With one-shot HSE06 on r²SCAN+rVV10 orbitals and geometries, we obtain for a vacuum-separated HfO2 (100) slab containing 6 cation planes and constructed from the non-centrosymmetric orthorhombic structure (space group Pca2_1) (polar axis c, 1×2 cell, bare, doped with 1 N for O and 1 F for O per 51 Å² cell, dopants in the second cation layer) (remark: not checked against measurements; the doped film is only metastable) a N solution energy with HF and NH3 as sources and H2O as sink of 1.809 eV per N.
Calculations on a free-standing (110) film of 6 cation layers cut from rutile (P42/mnm) SnO2 (2×1 cell, bare, doped with 2 N for O and 1 O vacancy per 43 Å² cell, dopants in the outermost cation layer) with one-shot HSE06 on r²SCAN+rVV10 orbitals and geometries (remark: not checked against measurements) yield a reaction energy for N doping by NH3 with H2O given off of 1.573 eV per N.
With r²SCAN on r²SCAN+rVV10 geometries, we obtain for a free-standing (100) film of 6 cation layers cut from polar orthorhombic (Pca21) ZrO2 (polar axis c, 1×2 cell, bare, doped with 1 N for O and 1 F for O per 51 Å² cell, dopants in the outermost cation layer) (remark: not checked against measurements) a N solution energy with HF and NH3 as sources and H2O as sink of 1.111 eV per N and a vacuum-level offset of the doped film minus that of the undoped film (dopant-side face relative to the opposite face) of -0.41 eV.
Calculations on a free-standing (001) slab of antipolar orthorhombic (Pbca) Hf0.5Zr0.5O2 with 6 cation layers (indexed on a 10.0 × 5.2 × 5.1 Å cell, Hf and Zr in alternate planes, bare, doped with 2 N for O and 1 O vacancy per 53 Å² cell, dopants in the outermost cation layer) with r²SCAN on r²SCAN+rVV10 geometries (remark: not checked against measurements; includes a lasting rearrangement of the host) yield a reaction energy for N doping by NH3 with H2O given off of 2.532 eV per N and a vacuum-level offset of the doped film minus that of the undoped film (dopant-side face relative to the opposite face) of 0.29 eV.